Simulation summary

CdCa2PSb (space group Cmc21, No. 36), -1% uniaxial strain along [100] / HSE06 hybrid DFT / calculated band-gap energy: 1.36 eV